Within r2SCAN + T-matrix and Boltzmann transport, Cr at an interstitial site (Cr(i)) in cubic boron nitride (neutral, 1e20 defects/cm³) (remark: this method missed its lab check; rough, as an atom is too loosely held to be harmonic) is found to have a mean phonon-defect scattering rate (3 THz) of 78 ns⁻¹, a mean phonon-defect scattering rate (4 THz) of 44 ns⁻¹, a mean phonon-defect scattering rate (6 THz) of 110 ns⁻¹, a mean phonon-defect scattering rate (8 THz) of 440 ns⁻¹, a mean phonon-defect scattering rate (12 THz) of 240 ns⁻¹ and a mean phonon-defect scattering rate (16 THz) of 230 ns⁻¹.
Within HSE06 hybrid DFT, the complex formed by a Si-for-As substitution and a Zn-for-Ga substitution (Si(As)–Zn(Ga)) in ZB gallium arsenide (charge -1, spin 1/2, about C3v symmetry, nucleus: As with 4 Ga at 2.45 to 2.46 Å, 8.05 Å from the atom with the most spin, mean of 3 alike) (remark: the isotropic part lacks core polarization; in a test radical the isotropic part was over 25% off the all-electron value) is found to have a principal ⁷⁵As hyperfine value (smallest in size) of 4.06 MHz, a principal ⁷⁵As hyperfine value (middle in size) of 4.49 MHz and a principal ⁷⁵As hyperfine value (largest in size) of 18.5 MHz.
An O atom (bonded to 1 In and 3 Zn; 2.72 Å from the defect) at an O vacancy holding one H (charge +1; as H on metal; the missing O was bonded to 3 In; nearest metals In at 1.9 Å, In at 2.3 Å, In at 2.6 Å, Zn at 3.3 Å and Zn at 3.3 Å) in non-crystalline In-Zn oxide of metal composition In:Zn = 1:1 was studied in r2SCAN meta-GGA (remark: not checked against measurements; a learned potential made the glass; includes a lasting rearrangement of the glass; without the cell's charged background, about 0.2 eV higher per unit of positive charge; with the core hole its sign may differ), where its initial-state O 1s binding-energy shift (relative to its element's mean in the defect-free film) equals 0.36 eV and its initial-state O 1s binding-energy shift (relative to the same atom without the defect) equals -0.14 eV.
the second transition state in Ge-Se bond breaking of GeH2(OH)-SeGeH3 (a GeSe cluster) by H3O⁺-driven acid hydrolysis in water (3 further explicit waters, etchant at 1 mol/L, associative path; at this point: Ge-O forms) was studied in ωB97M-V/SMD//B3LYP-D4 (remark: the vibrations don't confirm a saddle), where its Ge-Se Wiberg bond order (bond to the leaving group) equals 0.76, its intrinsic atomic orbital charge on the central Ge equals 0.92 e and its intrinsic atomic orbital charge on the leaving Se equals 0.11 e.
Within HSE06 on r2SCAN+rVV10 geometries, 2H-MoS2 (P63/mmc) with Zr on 4.17% of the Mo sites (7.7×10²⁰ cm⁻³) (bulk layered crystal, periodic array of neutral dopants, at the undoped r2SCAN+rVV10 lattice, no spin-orbit coupling) (remark: not checked against measurements) is found to have a shift of the conduction band edge on doping (aligned at the host's cores) of 0.043 eV, a spectral weight kept by the conduction band edge of 95 % and a share of the conduction band edge on Zr of 0.3 %.
One N2 molecule in non-crystalline Hf2Si2O5N2 (at one cell's bottleneck, in a ring of 1 Hf, 5 Si, 4 N and 2 O atoms, centred 2.15 Å from the nearest atom of the undisturbed glass, closest contact N to O 2.32 Å, at the transition state) was studied in r2SCAN+rVV10 (remark: a learned potential made the glass; for the intact gas, which may also react with the glass), where its harmonic wavenumber of the guest with the glass held still (highest mode) equals 2460 cm-1, its harmonic wavenumber of the guest with the glass held still (2nd highest mode) equals 350 cm-1, its harmonic wavenumber of the guest with the glass held still (3rd highest mode) equals 330 cm-1, its harmonic wavenumber of the guest with the glass held still (4th highest mode) equals 290 cm-1 and its harmonic wavenumber of the guest with the glass held still (5th highest mode) equals 240 cm-1.
polar orthorhombic (Pca21) ZrO2 with Eu on 6.25% of the cation sites and compensating vacancies on 1.56% of the O sites (stress-free, one quasi-random Zr30Eu2O63 cell, uniform polarization reversal through the tetragonal structure) was studied in HSE06 on r2SCAN+rVV10 geometries (remark: 4f levels left out), where its theoretical band gap (at the transition state) equals 5.28 eV.
Within DD-RSH-CAM, H at an interstitial site (H(i)) in orthorhombic antimony selenide (Pnma) (remark: a lower state may be missing; this method missed its lab check) is found to have a highest stable charge of 1 e and a lowest stable charge of -1 e.
In at an interstitial site (In(i)) in cubic ZrC (zirconium carbide) (Fm-3m) was studied in PBEsol on r2SCAN geometries (remark: not checked against measurements; it pushes an atom of C off its site), where its solution energy (against bulk In) equals 8.03 eV.
The complex formed by antisite Si on the Hf sublattice and a Ti-for-Hf substitution (Si(Hf)–Ti(Hf)) in hafnon (hafnium silicate) (in its lowest form at each charge) was studied in r2SCAN meta-GGA (remark: the supercell may bias an open shell's anisotropy; not checked against measurements), where its slope of the formation energy with tensile biaxial strain in the (001) plane (charge +1, Fermi level at the valence band top) equals 501 meV/%, its slope of the formation energy with tensile strain under uniaxial stress along [100] (charge +1, Fermi level at the valence band top, minimum over orientations) equals 214 meV/% and its slope of the formation energy with tensile strain under uniaxial stress along [100] (charge +1, Fermi level at the valence band top, maximum over orientations) equals 262 meV/%.
The Ga vacancy at the Ga-core 30° Shockley partial in cubic GaP (gallium phosphide) (F-43m) (Burgers vector 1/6⟨112⟩, line along ⟨110⟩, glide plane (111), core structure: glide set, with its core atoms paired along the line, one defect per 15.4 Å of line) was studied in r2SCAN meta-GGA (remark: this method missed its lab check in Si), where its binding energy to the dislocation (positive if they attract, charge 0) equals 2.34 eV.
Within HSE06 hybrid DFT, the complex formed by an Y-for-Zr substitution and H at an interstitial site (Y(Zr)–H(i)) in ordered Hf0.5Zr0.5O2 (Pc) (polar orthorhombic phase, Hf and Zr in alternate (001) planes, charge -1, spin 1/2, about C1 symmetry, nucleus: O with 1 H at 1.01 Å, 2 Hf at 2.11 to 2.25 Å and 1 Y at 2.36 Å, 3.32 Å from the atom with the most spin) (remark: this charge is never the stable one) is found to have an isotropic ¹⁷O hyperfine coupling a of -83.2 MHz, an axial ¹⁷O hyperfine coupling b (A∥ = a + 2b) of -11.5 MHz, a quadrupole coupling eQVzz/h of ¹⁷O of -6.13 MHz, a field-gradient asymmetry η of 0.34, a net spin on the atom (in its Voronoi cell) of 0.070 electrons and a net s spin on the atom (in its PAW sphere) of 0.009 electrons.
The etch step *Ga + *OH + HF(g) + H2O(g) → *Ga-F + H2O(g) + H2O(g) (HF turning OH into H2O, with H2O as the proton's relay) on GaN(0001) with 75% of the surface Ga atoms terminated by OH and 25% by H2O (1.05 nm² cell) was studied in RPBE//r2SCAN+rVV10 (remark: not checked against measurements; a barrierless path may exist; a lower path may exist; other bonds change too; the polar slab has an unscreened field; the surface is metastable, as it has a lower form), where its activation barrier (from the adsorbed state) equals 0.82 eV.
the decomposition of surface-bound CH3CH(CH3)OH to surface-bound CH3CH(CH3)O and H on Mo(110) with 2.7 coadsorbed CH2CHCH2 per nm² (1.12 nm² cell) was studied in optB88-vdW//rev-vdW-DF2 (remark: the same calculation in rev-vdW-DF2 missed its lab check on clean surfaces' barriers; the barrier may be too high, as the path starts above the reactants' lowest state), where its activation barrier from the adsorbed reactant equals 0.48 eV and its energy of the transition state less that on the clean surface, both relative to the gas equals 0.44 eV.
zinc at the coincidence-lattice interface of molybdenum (110) with the tantalum-terminated (0001) face of WC-type TaN (one solute atom per 1.05 nm², matched at 15:14 surface cells, rotated by 0.4°, TaN strained by 1.4% and -0.7%) was studied in DFT (PBEsol) (remark: the same calculation in r2SCAN missed its lab check; an idealized interface, with no sites tried inside the TaN), where its Rice-Wang change in the work of separation per solute atom (negative if embrittling) (solute on the TaN fracture surface) equals -0.70 eV.
Within HSE06 hybrid DFT, Mg on Bi's site in BiSbTe3 (P2/m) (an ordered alloy) (remark: this method missed its lab check) is found to have a highest stable charge of 0.00 e and a lowest stable charge of -1 e.
Ag on Al's site in wurtzite AlN (P63mc) (charge 0, spin 1, about C1 symmetry, nucleus: Al with 4 N at 1.88 to 1.90 Å, 4.6 Å from the atom with the most spin) was studied in HSE06 hybrid DFT (remark: the isotropic part lacks core polarization), where its isotropic ²⁷Al hyperfine coupling a equals -8.28 MHz and its axial ²⁷Al hyperfine coupling b (A∥ = a + 2b) equals 0.35 MHz.
the gas-phase conversion of MoCl5 to MoBrCl4 via protonolysis by HBr with release of HCl was studied in ωB97M-V//ωB97X-D3(BJ), where its Eckart tunneling factor at the highest transition state (100 °C) equals 1.2, its Eckart tunneling factor at the highest transition state (200 °C) equals 1.1, its Eckart tunneling factor at the highest transition state (300 °C) equals 1.1 and its Eckart tunneling factor at the highest transition state (400 °C) equals 1.1.
A Ga atom (bonded to 5 O; 3.26 Å from the defect) at interstitial H (charge -1; as H on metal; nearest metals Ga at 1.5 Å, Zn at 2.4 Å, Ga at 2.5 Å, Ga at 2.9 Å and Ga at 3.3 Å) in amorphous Ga-Zn oxide (Ga:Zn = 2:1) was studied in r2SCAN meta-GGA (remark: not checked against measurements; a learned potential made the glass; usually not the lowest form at this charge; without the cell's charged background, about 0.2 eV higher per unit of positive charge; with the core hole its sign may differ), where its initial-state Ga 1s binding-energy shift (relative to its element's mean in the defect-free film) equals 0.20 eV and its initial-state Ga 1s binding-energy shift (relative to the same atom without the defect) equals -0.05 eV.
Within HSE06 on r2SCAN+rVV10 geometries, a (110)-oriented BaTiO3/CaTiO3 perovskite superlattice (1 and 1 cation planes in turn, stress-free, space group Amm2) (remark: not checked against measurements; functionals give different forms of the perovskite cell) is found to have a theoretical band gap of 3.65 eV.
HCl attack on a Ga(OH)2(H2O)-AsH2 cluster representing GaAs with Ga–As bond rupture in aqueous medium (3 further explicit waters, etchant at 1 mol/L, its parts already together, a path on which the metal first binds the new group) was studied in DLPNO-CCSD(T)/CBS//B3LYP-D4 plus ωB97M-V/SMD solvation (remark: this method missed its lab check; in ωB97M-V/SMD it lies below a neighboring minimum, so is no barrier from that side; includes the metal's uptake of water; the metal may hold too few waters), where its Gibbs energy of the third transition state relative to the separated reactants (Ga-As breaks, 25 °C) equals -15.3 kJ/mol.
A Zn atom (neighbours O at 1.90, 1.93, 2.01 and 2.13 Å; nearest metal Ga at 2.96 Å; 6.19 Å from the defect) at an O vacancy holding one H (charge 0; as H on metal; the missing O was bonded to 1 In and 2 Ga; nearest metals Ga at 1.8 Å, Ga at 2.3 Å, Ga at 3.1 Å, In at 3.4 Å and Ga at 3.5 Å) in a-In–Ga–Zn–O with cation ratio In:Ga:Zn = 1:2:1 was studied in r2SCAN meta-GGA (remark: a learned potential made the glass; this form is never the stable one in HSE06), where its net s spin on the atom (in its PAW sphere) equals 0.003 electrons, its net p spin on the atom (in its PAW sphere) equals 0.003 electrons and its net d spin on the atom (in its PAW sphere) equals 0.003 electrons.
Within ωB97M-V/C-PCM//B3LYP-D4, the aqueous cleavage of the Si-O bond of Si(OH)2-O in the ring Si(OH)2O(SiH2O)3 (a cluster model of SiO2) by OH⁻ with N(CH3)4⁺ (3 further explicit waters, etchant at 1 mol/L, its parts already together, associative path) (remark: this method missed its lab check) is found to have a Gibbs energy barrier at 25 °C (largest rise from the reactants or any minimum reached first) of 49.0 kJ/mol and a log10 of the Eyring rate per bond in s⁻¹ (25 °C, 1 mol/L of preassociated etchant) of 4.2.
The ligand transfer O* + SF4 → O-SF3* + F*, which hands F to a top Ti atom (originally bonded to 5 O) on (110) face of rutile TiO2 without adsorbates (1.15 nm² cell) was studied in r2SCAN+rVV10 (remark: sensitive to the slab's thickness), where its length of the new F-Ti bond in the product equals 1.77 Å and its length of the new S-O bond in the product equals 1.73 Å.